## Ca6Pb5 [Ibam]
r2SCAN+rVV10 results
formation energy: -0.62 eV/atom

## BCuHg$_2$S$_4$ [No. 82]
r2SCAN results
formation energy: -0.31 eV/atom